First-principles data

Formula & Symmetry & Method & Remark & Elastic Debye temperature [K] \\
\hline
CoPdSb$_{4}$ & #14 & MACE-MPA-0 (machine-learned potential) & - & 245.6 \\
W2Sb3 & C2/m & PET-MAD-S 1.6 (machine-learned potential) & - & 269.1 \\
Nb$_{3}$Pt$_{8}$Ta & #71 & PET-OMat-S (machine-learned potential) & - & 266.1 \\
MnCo3Ni6 & P21/m & PET-OMat-S (machine-learned potential) & - & 470.1 \\
ZrHfPd2 & Cmmm & GGA-PBEsol & - & 212.9 \\
Pb$_{4}$SeSnTe$_{4}$ & #166 & GGA-PBEsol & - & 196.6 \\
Cu3Sc2InO6 & C2/m & HSE & - & 418.7 \\
CrRu$_{5}$V$_{6}$ & #71 & r²SCAN & - & 492.4 \\
LiFeSn2O6 & C2/c & GGA-PBEsol & not the ground state & 387.2 \\
Ag$_{6}$Al & #12 & GGA-PBEsol & - & 235.2 \\
CHf$_{2}$Zr$_{2}$ & #12 & GGA-PBEsol & - & 317.1 \\
In4AlP3As2 & Imm2 & MACE-MPA-0 (machine-learned potential) & - & 276.0 \\